Calculated properties

formula  symmetry  case  functional  result
hexagonal lanthanum oxide  P-3m1  vacancy–Y defect pair (V_La–Y_La), in the q = -3 charge state  r2SCAN  avg. Bader charge (2 O sites, 3.8 Å from defect center) -1.42 e; avg. Bader charge (2 O sites, 4.0 Å from defect center) -1.42 e; q_Bader(O) for one atom 4.4 Å from the defect center -1.46 e; q_Bader(O) for one atom 4.9 Å from the defect center -1.42 e; q_Bader(O) for one atom 5.2 Å from the defect center -1.37 e; q_Bader(La) for one atom 6.1 Å from the defect center 2.07 e
beta-gallium oxide  C2/m  H–Be defect pair (H_i–Be_Ga), charge 0, on the Ga site with 4 O at 1.84 to 1.87 Å, atom: O with 1 H at 0.97 Å, 1 Be at 1.94 Å and 2 Ga at 2.08 Å, 1.0 Å from the defect  r2SCAN  QTAIM atomic charge of O in the ground state -1.36 e; O Bader charge variation ΔQ with respect to the perfect lattice -0.06 e